[HSE06 ΔSCF on r²SCAN+rVV10 geometries] SiO₂(101) (α-cristobalite, single SiOH: 4.9 nm⁻²), O atom (in Cl3H2HfO2Y; bonded to Hf and Y) of the adsorbed product of the step Y-O-H* + HfCl4 → Y-O-HfCl3* + HCl (earlier: YCp3 binds at O-H and loses Cp as CpH, then H2O replaces the grafted group's Cp with OH, releasing CpH (twice)), coverage 0.61 per nm² (remark: its lab check passed, but had no case like this; one OH had gained or lost an atom beforehand, which the equation doesn't show; the product may have lower forms): core-level O 1s binding energy (from the vacuum level of the adsorbate-free surface, calibrated to one measured line) = 536.16 eV, core-level O 1s binding-energy shift (relative to the substrate's own line) = -1.79 eV